Simulation summary

We ran DFT (LDA) on CaO6SrTiZr in P-42c and found that its configurational energy (I-4 ordering taken as zero) is 15.62 meV atom⁻¹.